Relaxed structures from a DFT study of Al on Ga's site near the interface of Al2O3 on GaN(0001)

They can include metastable forms and reference structures, such as a clean host or a free molecule. Learned potentials proposed many of the starting structures, and made any amorphous part.

A periodic cell (Al105Ga149H8N150O158), relaxed in HSE06:
570
Lattice="11.037 11.47 0 -11.92 11.47 0 -0.3313 -0.3754 23.6772" pbc="T T T"
N -3.618 5.5 0.043
N 0.792 10.089 0.039
N -4.059 16.971 0.044
N 0.353 21.561 0.04
N 2.525 4.008 0.076
N -0.524 4.787 0.125
N -3.179 13.929 0.118
N 8.299 13.929 0.117
N 2.083 15.476 0.079
N -0.965 16.258 0.127
N 0.336 1.69 0.198
N 4.747 6.269 0.174
N -4.517 8.557 0.154
N 6.962 8.557 0.154
N -7.574 9.367 0.188
N 3.903 9.366 0.187
N -5.381 11.645 0.239
N 6.097 11.644 0.238
N -0.106 13.16 0.198
N 4.306 17.738 0.172
N 1.683 7.065 0.258
N -1.435 7.834 0.293
N -2.324 10.892 0.283
N 9.156 10.892 0.281
N 1.242 18.535 0.258
N -1.875 19.305 0.291
Ga -8.933 10.63 0.744
Ga 2.544 10.629 0.743
Ga -6.76 12.957 0.676
Ga 4.717 12.956 0.675
Ga -9.761 13.668 0.703
Ga 1.716 13.666 0.705
Ga -4.566 15.211 0.676
Ga 6.912 15.211 0.675
Ga -1.003 3.011 0.774
Ga 1.225 5.244 0.802
Ga -1.902 6.005 0.803
Ga -4.923 6.753 0.773
Ga 3.479 7.576 0.822
Ga 0.34 8.359 0.835
Ga -5.811 9.831 0.829
Ga 5.666 9.83 0.828
Ga -0.514 11.339 0.8
Ga -1.444 14.482 0.775
Ga -7.61 15.942 0.752
Ga 3.869 15.942 0.752
Ga 0.783 16.715 0.803
Ga -2.343 17.476 0.803
Ga -5.365 18.223 0.774
Ga 3.039 19.046 0.821
Ga -0.1 19.83 0.835
Ga -0.954 22.81 0.8
Ga -2.795 9.086 0.885
Ga 8.685 9.086 0.883
Ga -3.619 12.203 0.855
Ga 7.858 12.202 0.853
N 2.113 2.206 2.674
N -0.977 2.976 2.724
N 4.306 4.493 2.715
N 1.227 5.266 2.744
N -4.949 6.79 2.733
N 6.53 6.79 2.733
N -8.938 10.626 2.709
N 2.54 10.625 2.708
N -0.526 11.377 2.742
N -6.735 12.916 2.666
N 4.742 12.915 2.666
N 1.67 13.674 2.675
N -1.418 14.445 2.726
N -4.524 15.202 2.677
N 6.953 15.202 2.676
N 3.864 15.963 2.715
N 0.786 16.736 2.745
N -0.966 22.847 2.741
N -1.867 6.017 2.753
N 3.436 7.566 2.758
N 0.353 8.333 2.77
N -2.756 9.094 2.808
N 8.723 9.094 2.806
N -5.831 9.857 2.765
N 5.647 9.857 2.765
N -3.631 12.164 2.781
N 7.847 12.164 2.779
N -2.308 17.488 2.754
N 2.995 19.036 2.758
N -0.088 19.803 2.77
Ga -8.488 12.409 3.344
Ga 2.99 12.408 3.344
Ga -6.28 14.689 3.333
Ga 5.198 14.688 3.333
Ga 0.354 1.7 3.36
Ga 2.548 3.979 3.362
Ga -0.537 4.753 3.389
Ga -3.638 5.501 3.361
Ga 4.762 6.276 3.359
Ga 1.672 7.046 3.394
Ga -1.421 7.805 3.39
Ga -4.522 8.571 3.407
Ga 6.956 8.571 3.405
Ga -7.61 9.36 3.374
Ga 3.867 9.36 3.374
Ga 0.795 10.115 3.403
Ga -2.299 10.886 3.402
Ga 9.179 10.886 3.399
Ga -5.412 11.658 3.369
Ga 6.066 11.658 3.368
Ga -0.088 13.169 3.362
Ga -3.194 13.958 3.373
Ga 8.284 13.957 3.371
Ga 2.107 15.448 3.362
Ga -0.978 16.222 3.389
Ga -4.08 16.972 3.361
Ga 4.321 17.746 3.359
Ga 1.231 18.516 3.395
Ga -1.862 19.276 3.391
Ga 0.354 21.585 3.403
N 0.348 1.693 5.317
N 2.539 3.984 5.321
N -0.536 4.75 5.342
N -3.63 5.517 5.314
N 4.758 6.291 5.313
N 1.664 7.042 5.341
N -1.416 7.807 5.34
N -4.511 8.588 5.349
N 6.966 8.588 5.348
N -7.612 9.356 5.325
N 3.865 9.357 5.326
N 0.784 10.106 5.345
N -2.293 10.88 5.35
N 9.185 10.881 5.346
N -5.402 11.652 5.318
N 6.076 11.652 5.317
N -8.496 12.407 5.303
N 2.982 12.405 5.305
N -0.094 13.161 5.32
N -3.18 13.94 5.329
N 8.298 13.941 5.327
N -6.277 14.695 5.295
N 5.201 14.694 5.294
N 2.098 15.453 5.321
N -0.977 16.218 5.343
N -4.072 16.987 5.314
N 4.317 17.76 5.313
N 1.223 18.512 5.343
N -1.857 19.277 5.341
N 0.343 21.576 5.346
Ga 4.315 4.5 5.926
Ga -6.734 12.918 5.949
Ga 4.744 12.917 5.949
Ga 3.873 15.969 5.927
Ga -0.087 -0.084 5.992
Ga 2.104 2.201 5.974
Ga -0.97 2.963 5.977
Ga 1.225 5.262 5.99
Ga -1.868 6.025 5.968
Ga -4.948 6.795 5.951
Ga 6.53 6.795 5.951
Ga -8.046 7.567 5.952
Ga 3.43 7.567 5.954
Ga 0.344 8.321 5.986
Ga -2.731 9.09 5.977
Ga 8.745 9.091 5.974
Ga -5.844 9.87 5.96
Ga 5.634 9.87 5.958
Ga -8.934 10.629 5.975
Ga 2.542 10.628 5.978
Ga -0.528 11.384 5.997
Ga -3.631 12.151 5.963
Ga 7.847 12.152 5.961
Ga 1.662 13.67 5.976
Ga -1.411 14.432 5.98
Ga -4.514 15.208 5.952
Ga 6.964 15.208 5.951
Ga 0.783 16.73 5.989
Ga -2.31 17.493 5.967
Ga -0.097 19.791 5.987
N 2.096 2.201 7.935
N -0.96 2.952 7.938
N -4.066 3.74 7.901
N 4.313 4.512 7.87
N -1.87 6.023 7.919
N -4.939 6.813 7.895
N 6.539 6.814 7.895
N -8.053 7.573 7.902
N 3.422 7.573 7.904
N 0.347 8.312 7.935
N -2.711 9.088 7.927
N -5.846 9.881 7.907
N 5.631 9.881 7.904
N -8.945 10.628 7.923
N 2.528 10.626 7.928
N -11.994 11.374 7.947
N -3.627 12.139 7.916
N 7.852 12.14 7.913
N -6.745 12.921 7.895
N 4.731 12.92 7.896
N 1.654 13.669 7.936
N -1.4 14.42 7.941
N -4.507 15.21 7.902
N 3.87 15.98 7.871
N -2.313 17.49 7.917
N -0.094 19.782 7.941
N -3.156 20.56 7.924
N 1.217 5.263 7.962
N -0.513 11.37 7.954
N 0.775 16.729 7.96
Ga -2.742 2.454 8.537
Ga 2.57 3.98 8.54
Ga -6.711 6.298 8.488
Ga 4.766 6.301 8.489
Ga -4.499 8.615 8.514
Ga 6.977 8.617 8.514
Ga -7.615 9.363 8.539
Ga 3.863 9.364 8.538
Ga -3.183 13.923 8.538
Ga -6.287 14.705 8.503
Ga 5.192 14.704 8.503
Ga 2.128 15.447 8.543
Ga 0.348 1.67 8.626
Ga -0.574 4.748 8.576
Ga -3.635 5.528 8.555
Ga 1.671 7.06 8.583
Ga -1.406 7.789 8.592
Ga -10.688 10.083 8.612
Ga 0.788 10.073 8.627
Ga -2.285 10.878 8.577
Ga 9.194 10.88 8.575
Ga -5.409 11.673 8.555
Ga 6.07 11.672 8.551
Ga -8.497 12.402 8.581
Ga 2.979 12.398 8.584
Ga -0.092 13.136 8.63
Ga -1.016 16.216 8.579
Ga -4.079 16.999 8.557
Ga 1.235 18.525 8.574
Ga -1.855 19.258 8.583
N -6.696 6.318 10.412
N 4.775 6.324 10.412
N -4.483 8.666 10.446
N 6.988 8.67 10.445
N -6.29 14.728 10.429
N 5.189 14.725 10.43
N -2.737 2.459 10.472
N 2.598 3.984 10.501
N -0.603 4.745 10.549
N -3.659 5.537 10.518
N -1.365 7.764 10.549
N -7.623 9.375 10.479
N 3.852 9.377 10.476
N -2.261 10.885 10.524
N 9.22 10.887 10.523
N -5.434 11.72 10.504
N 6.047 11.72 10.497
N -8.522 12.398 10.536
N 2.952 12.389 10.54
N -3.18 13.927 10.475
N 2.157 15.444 10.504
N -4.11 17.006 10.52
N -1.85 19.223 10.538
N 0.345 1.638 10.622
N 1.667 7.056 10.571
N -10.674 10.019 10.577
N 0.792 9.966 10.596
N -0.096 13.097 10.628
N -1.046 16.212 10.554
N 1.257 18.498 10.559
Ga -4.086 3.721 11.048
Ga 1.222 5.227 10.996
Ga -4.529 15.191 11.047
Ga 0.781 16.685 11.004
Ga -1.004 2.932 11.139
Ga 4.375 4.56 11.07
Ga -4.965 6.87 11.064
Ga 6.507 6.876 11.068
Ga -7.987 7.586 11.082
Ga 3.478 7.591 11.078
Ga -2.692 9.103 11.082
Ga 8.774 9.111 11.088
Ga -5.843 9.921 11.06
Ga 5.629 9.926 11.058
Ga -1.445 14.395 11.142
Ga 3.934 16.025 11.07
Ga 2.122 2.219 11.194
Ga -8.938 10.615 11.206
Ga 2.527 10.602 11.206
Ga -3.638 12.143 11.166
Ga 7.84 12.146 11.164
Ga -6.775 12.995 11.167
Ga 4.705 12.987 11.16
Ga 1.68 13.681 11.204
Ga -1.936 6.031 11.264
Al 0.338 8.221 11.271
Ga -11.986 11.272 11.292
Ga -0.505 11.254 11.29
Ga -2.388 17.492 11.27
Ga -0.102 19.706 11.251
H -3.599 12.11 12.706
H 7.882 12.111 12.704
O 1.098 5.027 12.828
O -4.894 7.387 12.828
O 6.588 7.402 12.831
O 0.652 16.504 12.836
O -7.594 7.505 12.883
O 3.89 7.522 12.877
O -2.402 8.961 12.916
O -6.148 9.991 12.875
O 5.329 10.012 12.873
O -7.135 13.423 12.938
O 4.362 13.391 12.937
O -4.606 14.844 12.871
O 6.873 14.841 12.87
O 4.314 16.237 12.921
O -7.155 16.255 12.918
O -2.837 20.439 12.919
O 1.84 2.456 13.033
O 1.397 13.934 13.043
O -1.082 3.01 13.077
O -2.44 6.142 13.129
O 0.242 7.847 13.078
O -0.249 10.701 13.094
O -8.918 10.838 13.093
O 2.551 10.833 13.093
O -1.527 14.476 13.08
O -2.886 17.613 13.133
O -0.681 22.185 13.092
O -0.212 19.327 13.162
Al -3.338 7.673 13.655
Al -6.318 14.784 13.743
Al 5.157 14.766 13.742
Al -3.773 19.153 13.659
Al 0.518 3.588 13.779
Al -6.182 8.38 13.801
Al 5.299 8.402 13.8
Al 0.067 15.062 13.787
Al -2.754 2.909 13.881
Al 4.038 6.089 13.905
Al 0.84 6.388 13.913
Al -7.312 10.885 13.941
Al 4.162 10.914 13.937
Al -3.2 14.377 13.885
Al 3.588 17.541 13.913
Al 0.395 17.85 13.939
Al -0.917 9.204 14.065
Al -1.343 20.683 14.065
Al -10.345 11.144 14.308
Al 1.128 11.114 14.308
Al -9.067 13.869 14.51
Al 2.39 13.861 14.532
O 2.431 6.213 14.739
O -3.264 12.804 14.749
O 8.216 12.809 14.749
O -0.281 5.256 14.824
O -4.509 8.621 14.844
O 6.974 8.631 14.848
O -0.731 16.708 14.828
O 1.988 17.669 14.758
Al -2.132 5.746 14.907
Al -2.584 17.216 14.912
O -7.222 9.417 14.975
O 4.26 9.438 14.97
O -6.388 11.941 15.003
O 5.096 11.949 15.014
O 3.676 15.042 15.003
O -7.794 15.057 14.999
O -6.391 6.861 15.054
O 5.084 6.879 15.056
O -1.823 7.634 15.094
O -2.276 19.101 15.103
O 0.424 0.789 15.18
O -2.505 4.032 15.172
O 0.698 9.586 15.218
O -2.04 10.251 15.207
O 9.453 10.259 15.213
O -8.873 12.22 15.217
O -0.016 12.231 15.188
O 2.61 12.208 15.218
O -5.261 14.449 15.219
O 6.215 14.453 15.221
O -2.95 15.499 15.177
O 0.271 21.101 15.234
O 1.365 3.147 15.341
Al -1.773 11.973 15.365
Al 9.71 11.986 15.368
O 0.904 14.604 15.356
Al -4.897 12.645 15.581
Al 6.587 12.65 15.586
O -3.944 5.953 15.659
O -4.396 17.419 15.662
Al -3.517 9.642 15.929
Al 7.974 9.645 15.932
Al -4.977 7.327 16.118
Al 6.505 7.334 16.118
Al -4.013 4.231 16.281
Al -4.459 15.697 16.287
Al 2.436 6.504 16.487
O -4.223 11.094 16.546
O 7.264 11.097 16.548
Al -7.42 12.313 16.494
Al 4.065 12.313 16.5
Al 1.979 17.959 16.508
Al 0.635 1.996 16.631
Al -0.143 5.101 16.627
Al 0.183 13.439 16.638
Al -0.605 16.535 16.63
Al -7.41 9.157 16.663
Al 4.081 9.17 16.657
Al -7.58 15.429 16.726
Al 3.905 15.424 16.728
O -1.145 1.482 16.826
O -8.895 8.216 16.843
O 2.607 8.223 16.833
O -1.592 12.922 16.831
O 0.753 6.555 16.867
Al 0.965 9.044 16.879
O 0.306 17.962 16.898
Al 0.534 20.57 16.888
O -1.739 5.835 16.956
Al -1.867 7.616 17.017
O -2.192 17.298 16.958
Al -2.302 19.082 17.021
O -3.513 8.28 17.073
O 7.974 8.284 17.077
O -5.77 12.904 17.195
O 5.716 12.909 17.202
O -6.153 8.053 17.348
O 5.335 8.064 17.349
O -8.102 13.836 17.291
O 3.377 13.832 17.293
O 3.221 5.218 17.401
O -0.726 8.907 17.437
O -6.002 15.987 17.369
O 5.481 15.989 17.368
O 2.791 16.682 17.412
O -1.152 20.371 17.437
O 0.033 3.592 17.5
O -7.502 10.754 17.457
O 3.985 10.759 17.465
O -0.451 15.027 17.509
O -2.969 3.831 17.766
O -3.414 15.293 17.77
Al -1.931 2.461 18.024
Al -2.358 13.932 18.022
Al -4.772 11.833 18.066
Al 6.707 11.829 18.068
O -10.419 12.877 18.125
O 1.061 12.863 18.123
O 1.54 9.838 18.462
O -9.929 9.858 18.473
Al -2.416 5.364 18.696
O -3.423 12.653 18.745
O 8.056 12.651 18.748
Al -2.86 16.83 18.697
O -1.788 7.218 19.001
Al -8.615 13.798 18.98
Al 2.857 13.792 18.98
O -2.225 18.688 18.998
Al -6.411 7.683 19.065
Al 5.068 7.686 19.063
Al -1.209 9.313 19.118
Al -1.645 20.784 19.116
O -5.574 10.8 19.246
Al 1.088 11.439 19.198
Al -10.389 11.456 19.204
Al -6.03 16.112 19.195
Al 5.449 16.112 19.196
O 5.91 10.796 19.251
O -0.636 11.026 19.314
O -1.074 22.501 19.31
Al 0.313 3.478 19.373
O 2.141 3.684 19.36
O -0.773 4.965 19.448
Al 2.926 5.329 19.373
O -6.832 6.016 19.418
O 4.645 6.017 19.409
O -7.738 8.817 19.421
O 3.74 8.817 19.426
O -2.799 10.123 19.371
O 8.685 10.123 19.369
Al -7.392 10.656 19.355
Al 4.092 10.654 19.361
Al -0.135 14.942 19.384
O 1.691 15.149 19.354
O -1.214 16.432 19.448
Al 2.487 16.792 19.375
O -0.921 2.211 19.489
O 1.664 6.647 19.454
O -1.364 13.673 19.501
O 1.231 18.116 19.461
O -8.53 12.076 19.598
O 2.947 12.069 19.599
O -3.944 5.203 19.706
Al 1.934 8.45 19.65
Al -2.064 11.977 19.682
Al 9.42 11.981 19.682
O -7.109 14.749 19.678
O 4.364 14.75 19.676
O -4.387 16.674 19.707
Al 1.495 19.921 19.651
Al -0.207 6.67 19.82
Al -0.642 18.138 19.813
O -4.992 8.107 19.944
O 6.488 8.104 19.945
Al -4.372 9.696 19.875
Al 7.114 9.691 19.873
O 0.104 8.503 20.084
O -0.333 19.974 20.079
O -10.341 11.192 21.137
O 1.138 11.183 21.134
O 0.535 3.631 21.307
O 3.047 5.143 21.303
O -7.507 10.624 21.322
O 3.973 10.622 21.324
O 0.093 15.1 21.311
O 2.606 16.605 21.303
O -2.606 12.104 21.414
O 8.877 12.107 21.412
O -5.187 13.574 21.355
O 6.29 13.573 21.352
O 2.033 8.65 21.47
O -9.444 8.655 21.469
O -8.517 13.758 21.549
O 2.959 13.754 21.547
O 5.362 16.249 21.537
O -6.117 16.252 21.537
O -2.517 3.86 21.589
O -0.706 6.319 21.559
O -4.242 9.761 21.642
O 7.243 9.759 21.64
Al -6.681 14.421 21.562
Al 4.796 14.42 21.56
O -2.958 15.332 21.59
O -1.143 17.79 21.555
Al -3.879 5.132 21.653
O -3.464 6.923 21.729
O -6.655 7.645 21.747
O 4.825 7.644 21.748
O -1.455 9.263 21.748
Al -8.759 11.929 21.677
Al 2.718 11.925 21.675
Al -4.32 16.603 21.654
O -3.903 18.393 21.729
O -1.891 20.735 21.746
Al 0.473 9.592 21.768
Al 0.034 21.067 21.768
Al 2.235 3.648 21.86
Al -0.872 4.52 21.918
Al -4.852 8.072 21.893
Al 6.628 8.071 21.893
Al -3.575 13.61 21.909
Al 7.902 13.61 21.909
Al 1.792 15.115 21.865
Al -1.314 15.993 21.92
Al 4.476 5.9 21.991
Al -7.82 9.007 22.01
Al 3.658 9.005 22.008
Al 4.034 17.368 21.988
Al -1.856 7.527 22.146
Al -2.716 10.479 22.141
Al 8.766 10.48 22.139
Al -2.294 18.998 22.143
H -0.017 1.295 22.856
H 1.348 6.717 22.917
H -5.675 11.238 22.897
H 5.801 11.237 22.896
H -0.46 12.765 22.857
H 0.907 18.186 22.917
N -8.828 11.985 23.653
N 2.649 11.984 23.652
N -6.662 14.339 23.656
N 4.816 14.338 23.655
